DFT results

the reactant complex of the gas-phase protolysis Mo((CH3)3CN)2Cl2 + CH3OH → Mo((CH3)3CN)2(CH3O)Cl + HCl, singlet by PW6B95-D3(BJ)//ωB97X-D3(BJ) (remark: not checked against measurements) => relative enthalpy ΔH at 298 K (isolated reactants taken as zero) -46.5 kJ mol⁻¹
intermediate of the gas-phase ligand exchange ScCp2Cl + Zn(C2H5)2 → Sc(C2H5)Cp2 + Zn(C2H5)Cl, S = 0, old bonds retained and new bonds formed, not on the reaction path by PW6B95-D3(BJ)//ωB97X-D3(BJ) (remark: not checked against measurements) => relative enthalpy ΔH at 298 K (isolated reactants taken as zero) -81.5 kJ mol⁻¹
reactant complex of the gas-phase ligand exchange AlH(CH3)2 + Si(CH3)3(N(CH3)2) → Al(N(CH3)2)(CH3)2 + SiH(CH3)3, multiplicity = 1 by PBE0-D3(BJ)//ωB97X-D3(BJ) (remark: not checked against measurements) => relative enthalpy ΔH at 298 K (isolated reactants taken as zero) -107.5 kJ mol⁻¹
reactant-side complex (gas-phase ligand exchange, PtCl₂(CO)₂ + In(CH₃)₃ → Pt(CH₃)Cl(CO)₂ + In(CH₃)₂Cl), multiplicity = 1 by PBE0-D3(BJ)//ωB97X-D3(BJ) (remark: not checked against measurements) => relative enthalpy ΔH at 298 K (isolated reactants taken as zero) -31.4 kJ mol⁻¹
exit-channel complex of the gas-phase Nb(CH₃)₂F₃ + Al(CH₃)₃ → Nb(CH₃)₃F₂ + Al(CH₃)₂F ligand exchange, multiplicity = 1 by PW6B95-D3(BJ)//ωB97X-D3(BJ) (remark: not checked against measurements) => relative enthalpy ΔH at 298 K (isolated reactants taken as zero) -133.2 kJ mol⁻¹
intermediate in the homogeneous gas-phase conversion of Mo(NH₂)₃Cl₂ and NH₃ into Mo(NH₂)₄Cl and HCl via protolysis, doublet, whose only reacting bonds are the old H-N and the new Mo-N, off the path by PBE0-D3(BJ)//ωB97X-D3(BJ) (remark: not checked against measurements) => relative enthalpy ΔH at 298 K (isolated reactants taken as zero) 4.2 kJ mol⁻¹
intermediate complex in the gas-phase oxidative addition reaction of RhCl₃ with N₂H₄ yielding Rh(NH₂)₂Cl₃, singlet state, old and new bonds both present by PW6B95-D3(BJ)//ωB97X-D3(BJ) (remark: not checked against measurements; a ground state's spin is unsure) => relative enthalpy ΔH at 298 K (isolated reactants taken as zero) -182.8 kJ mol⁻¹
the product complex of the gas-phase abstraction Ru(EtCp)2 + F → Ru(cyclo[C(CH2CH2)CHCHCHCH])(EtCp) + HF, doublet by r²SCAN-D4//ωB97X-D3(BJ) (remark: not checked against measurements) => relative enthalpy ΔH at 298 K (isolated reactants taken as zero) -189.0 kJ mol⁻¹